Simulation summary

[DD-PBE0 on HSE06 geometries] monoclinic HfO₂, (Fᵢ–F_O) defect complex, charge +1, spin 1/2, on the O site with 3 Hf at a mean 2.08 Å, about C1 symmetry, nucleus: Hf with 7 O at 2.04 to 2.24 Å, 4.24 Å from the atom with the most spin (remark: a lower, rearranged state exists; the isotropic part lacks core polarization): A_iso(¹⁷⁷Hf) = 11.6 MHz, ¹⁷⁷Hf anisotropic hyperfine parameter b (A∥ = a + 2b) = 2.78 MHz